Simulation summary

Formula; Theory; Remark; Thermodynamic threshold energy at 0 K [eV]
the gas-phase dissociative electron attachment e⁻ + GeH3(NHtBu) → GeH2(NHtBu) + H⁻; CCSD(T)//ωB97X-D3(BJ); not checked against measurements; 2.72
gas-phase dissociative electron attachment e⁻ + InMe3(C2H4) → InMe2(C2H4)⁻ (as loosely held pieces) + CH3; PBE0-D3(BJ)//ωB97X-D3(BJ); not checked against measurements; 1.60
gas-phase dissociative ionization e⁻ + SbMe2(OiPr) → SbMe(OiPr)⁺ + CH3 + 2 e⁻; B2GP-PLYP-D3(BJ)//ωB97X-D3(BJ); not checked against measurements; 9.41
the gas-phase ion-pair formation e⁻ + Fe(CO)4(NMe3) → Fe(CO)4⁻ + NMe3⁺ + e⁻; PBE0-D3(BJ)//ωB97X-D3(BJ); "not checked against measurements; the double hybrid and the other functionals disagree"; 6.38